Computed values

vacant O site near the boundary between non-crystalline SiO₂ and non-crystalline InGaZnO₄, at a depth of 0.1 Å in amorphous SiO₂ from interface 2
functional: TASK
remark: one site in one model; a metastable level in HSE06; the same calculation in HSE06 missed its lab check
(+1/0) charge transition level above the a-InGaZnO₄ VBM: 0.21 eV